Computed values

We ran r2SCAN+rVV10 on PbSb2O6 (space group P-31m) and found that its net magnetic moment is 0.00 μB per atom.
We ran r2SCAN on orthorhombic MgPdGeO$_{4}$ (space group Imma) and found that its formation energy is -1.66 eV per atom.
When tetragonal RbNaNb$_{2}$O$_{6}$ (space group P4mm) is calculated with at 0 K, r2SCAN, the largest clamped Pockels coefficient r is 27.94 pm/V, the largest clamped n³r is 219.1 pm/V and the clamped n³r over the permittivity along the field in the best direction is 7.20 pm/V.
We ran r2SCAN+rVV10 on orthorhombic YCoC$_{2}$ (space group Amm2) and found that its calculated band gap is 0.00 eV.
When tetragonal Cs$_{2}$TlSbI$_{6}$ (space group I4/m) is calculated with r2SCAN+rVV10, the volume is 47.3 Å³ per atom.
When triclinic LiVMo$_{3}$O$_{12}$ (space group P1) is calculated with r2SCAN+rVV10, the density is 4.53 g/cm³, the energy above competing phases is 27 meV/atom and the cohesive energy is 5.66 eV/atom.
When tetragonal BaPbI (space group P4/nmm) is calculated with r2SCAN+rVV10, for the best-conducting or the mean polarisation, the energy of the lowest plasmon for the best-conducting or the mean polarisation is 2.58 eV.
We ran r2SCAN+rVV10 on Sc2NbCrC3 (space group Cmcm) and found that its highest plasma frequency of any direction is 2.93 eV and its difference between the highest and the lowest plasma frequency is 0.65 eV.